Calculated properties

orthorhombic TiWB2 in Amm2 was studied in phonons alone in PBEsol, at 300 K, where its electron λ_mfp(300 K) equals 18.0 nm.
Within phonons alone in PBEsol, at 300 K, HoPtSi in Pnma is found to have an electron λ_mfp(300 K) of 5.7 nm.
tetragonal LaNi2GeAs in P4/nmm was studied in phonons alone in PBEsol, at 300 K, where its electron λ_mfp(300 K) equals 7.0 nm.
TiP-type zirconium monoarsenide was studied in phonons alone in PBEsol, at 300 K, where its electron λ_mfp(300 K) equals 9.7 nm.
Within phonons alone in r²SCAN, at 300 K, Zr2AlN MAX phase is found to have an electron λ_mfp(300 K) of 7.07 nm.
tetragonal Sc5CN4 in I4/m was studied in phonons alone in r²SCAN, at 300 K, where its electron λ_mfp(300 K) equals 13.4 nm and its electron-phonon resistivity ρ_e-ph at room temperature equals 17.15 μΩ·cm.
Within the Boltzmann equation for a metal (on r²SCAN's electron-phonon coupling, with PBEsol's spin-orbit correction), orthorhombic LuPtAl in Pnma is found to have an electron λ_mfp(300 K) of 7.34 nm, a r2SCAN electron-phonon resistivity at room temperature, SOC-corrected where applicable of 31.54 μΩ·cm, a 300 K resistivity of 8-nm-wide square nanowires from r2SCAN, corrected for spin-orbit interaction where applicable of 41.3 μΩ·cm, a τ_Drude (300 K, r2SCAN, SOC-corrected where applicable) of 12.6 fs, a resistivity along the most resistive direction divided by that along the least resistive (r²SCAN, any spin-orbit correction included) of 2.42 and a r2SCAN electron-phonon resistivity at room temperature in the lowest-resistivity direction, including any SOC correction of 25.16 μΩ·cm.
TiO in P-62m was studied in phonons alone in PBEsol, at 300 K, where its electron λ_mfp(300 K) equals 21.4 nm.